Simulation summary

α-cristobalite SiO₂(101) at a surface fluorine density of 4.9 nm⁻², etch step (*O)3SiF + F(g) → (*O)2SiF2 + *O• (F• breaking the Si-O back bond, from the Si side), in-plane supercell area: 1.63 nm2
functional: ωB97M-V//r2SCAN+rVV10
remark: r2SCAN+rVV10 missed its lab check on barriers; a barrierless path may exist; semilocal DFT tends to lower or remove radicals' barriers
activation barrier relative to the adsorbed state: 0.17 eV
ΔE_TS (relative to the separated reactants): 0.04 eV
reverse activation energy: 0.86 eV
maximum energy climb along the reaction path, from any state to a later one: 0.17 eV

otherwise H-covered Si(110), reaction Ge2H6(g) → Ge2H5* + H* (dissociative adsorption) at two top atoms that surface each other across a trough (bare Si and bare Si), 1.25 nm² cell
functional: r2SCAN+rVV10
remark: this method missed its lab check on barriers; a barrierless path may exist
activation barrier relative to the adsorbed state: 0.06 eV
energy of the transition state above the separated reactants: -0.26 eV
reverse activation energy: 2.39 eV
overall barrier height, largest energy difference between any state and a later, higher one: 0.06 eV